Simulation summary

We ran r²SCAN on MnPdNi4 (F-43m) (spins tetrahedral) and found that its density of states within about 0.4 eV of the Fermi level is 1.192 states/eV per atom and its largest spin moment on one atom is 4.091 μB.